[ωB97M-V//r²SCAN+rVV10] SiOCH model surface of methylated a-SiO2 (2.8 Si-CH3/nm², 1.4 OH/nm²), (1,3-cyclohexadiene)(p-cymene)ruthenium adsorbed on a full inhibitor layer of acetic acid (bound by AcOH + OH* → C2H3O2* + H2O; 0.7 per nm²), cell footprint 1.45 nm² (remark: not checked against measurements; one patch of a glass that a learned potential made; the slab may have a lower form): molecular adsorption energy (negative if bound) = -0.89 eV